Computed values

B2 NiAl (space group Pm-3m), V substituting for Al, 1 in 16 by hybrid DFT (HSE06) (remark: doubtful) => substitution energy 1.1 eV
Cd₇Se₃Te₄ (space group R3m), sulfur incorporated on the tellurium sublattice (site 1 of 4), substitution level 1/12 by hybrid DFT (HSE06) (remark: doubtful: it includes the strain energy of another functional's geometry) => substitution energy -0.3 eV
D011 nickel trialuminide, silver incorporated on the nickel sublattice, substitution level 1/8 by hybrid DFT (HSE06) (remark: doubtful) => substitution energy 2.3 eV
Pd₄Zn₂GaSn (space group P4/mmm), aluminum incorporated on the zinc sublattice (14-fold site), substitution level 1/8 by DFT (r2SCAN) => substitution energy -0.4 eV
ordered W₀.₇₅Mo₀.₂₅S₁.₅Se₀.₅ (space group Imm2), tellurium incorporated on the selenium sublattice, substitution level 1/4 by r2SCAN+D3(BJ) => substitution energy 1.0 eV
In₂GaP₃ (space group P2₁), aluminum incorporated on the gallium sublattice, substitution level 1/4 by DFT (r2SCAN) => substitution energy -0.5 eV
Li₂MgCl₄ (space group Cmmm), zinc incorporated on the magnesium sublattice, substitution level 1/4 by BEEF-vdW (remark: doubtful: it includes the strain energy of another functional's geometry) => substitution energy 2.5 eV
Ge₂ZrF₈ (space group C2/m), oxygen incorporated on the fluorine sublattice (site 3 of 3), substitution level 1/32 by DFT (r2SCAN) (remark: doubtful: it includes the strain energy of another functional's geometry) => substitution energy 1.9 eV
Ag2GeSTe2 (space group Cm), Mg substituting for Ag, 1 in 12 by optPBE-vdW (remark: doubtful: it includes the strain energy of another functional's geometry) => substitution energy -1.8 eV
RhPt₄ (space group R3̄m), palladium incorporated on the platinum sublattice (next to 12 Pt), substitution level 1/28 by hybrid DFT (HSE06) (remark: doubtful: it includes the strain energy of another functional's geometry) => substitution energy -0.1 eV
Pd₃Cu₃In₂ (space group Pmmm), cadmium incorporated on the palladium sublattice (site 2 of 3), substitution level 1/12 by DFT (r2SCAN) => substitution energy 1.6 eV
Mo₅RuPtAl (space group Pmm2), nickel incorporated on the platinum sublattice, substitution level 1/4 by hybrid DFT (HSE06) => substitution energy 0.9 eV
ZrPt₆Sn (space group P4/mmm), hafnium incorporated on the zirconium sublattice, substitution level 1/4 by AM05 (remark: doubtful: it includes the strain energy of another functional's geometry) => substitution energy -0.2 eV
Co₆BGe₂ (space group P6̄2m), gallium incorporated on the germanium sublattice, substitution level 1/6 by PET-OMat-S (machine-learned potential) => substitution energy 0.0 eV
wolframite-type indium vanadate, calcium incorporated on the indium sublattice, substitution level 1/4 by DFT (PBEsol) => substitution energy -1.6 eV
CdAs2 (space group I4122), Cl substituting for As, 1 in 16 by PET-OMat-S (machine-learned potential) => substitution energy 0.1 eV
6R-tantalum disulfide, fluorine incorporated on the sulfur sublattice (site 4 of 4), substitution level 1/16 by r2SCAN+D3(BJ)+SOC (remark: doubtful: it includes the strain energy of another functional's geometry) => substitution energy -1.7 eV
alpha-NbPd₃, ruthenium incorporated on the palladium sublattice (site 2 of 2), substitution level 1/27 by hybrid DFT (HSE06) => substitution energy 0.7 eV
SrPdAgGe₂ (space group I4̄m2), indium incorporated on the palladium sublattice, substitution level 1/5 by r2SCAN+rVV10 => substitution energy 0.5 eV
Sn₃PtSSe₇ (space group P1), chlorine incorporated on the selenium sublattice (site 7 of 7), substitution level 1/14 by rev-vdW-DF2 => substitution energy -0.8 eV
Nb6FeSn (space group Pm-3), Ti substituting for Nb, 1 in 24 by optPBE-vdW (remark: doubtful: it includes the strain energy of another functional's geometry) => substitution energy -0.4 eV
cubic double perovskite strontium aluminum tantalate, selenium incorporated on the tantalum sublattice, substitution level 1/4 by DFT (PBEsol) => substitution energy 9.5 eV
Mg₂PbMnO₆ (space group R3), indium incorporated on the magnesium sublattice (site 1 of 2), substitution level 1/8 by DFT (r2SCAN) => substitution energy 2.7 eV
Ag₂Cu (space group P3̄m1), nickel incorporated on the silver sublattice (site 2 of 3), substitution level 1/24 by DFT (PBEsol) => substitution energy 0.6 eV
ordered ScTa₀.₅Nb₀.₅O₄ (space group C2), nitrogen incorporated on the oxygen sublattice (site 4 of 4), substitution level 1/32 by vdW-DF-C09 (remark: doubtful: it includes the strain energy of another functional's geometry) => substitution energy 5.2 eV
Fe₂Ge₃ (space group P4̄c2), bismuth incorporated on the germanium sublattice (5-fold site), substitution level 1/24 by MACE-MPA-0 (machine-learned potential) => substitution energy 1.8 eV
BaYF₅ (space group C2/c), lanthanum incorporated on the yttrium sublattice, substitution level 1/4 by DFT (r2SCAN) => substitution energy 0.3 eV
Sc₄NS (space group C2/m), chlorine incorporated on the nitrogen sublattice, substitution level 1/6 by vdW-DF2 (remark: doubtful: it includes the strain energy of another functional's geometry) => substitution energy 1.6 eV
Y₃Zn₂Ga₄ (space group C2/m), tantalum incorporated on the yttrium sublattice (site 2 of 2), substitution level 1/9 by PET-OMAD-S (machine-learned potential) => substitution energy 2.0 eV
Mg₂Rh₃In (space group P4/mmm), aluminum incorporated on the indium sublattice, substitution level 1/4 by hybrid DFT (HSE06) (remark: doubtful: it includes the strain energy of another functional's geometry) => substitution energy -1.2 eV
WAl₁₂ (space group Im3̄), strontium incorporated on the tungsten sublattice, substitution level 1/4 by DFT (r2SCAN) => substitution energy 4.9 eV
CaPtSiGe₂ (space group I4mm), scandium incorporated on the calcium sublattice, substitution level 1/5 by hybrid DFT (HSE06) => substitution energy 0.6 eV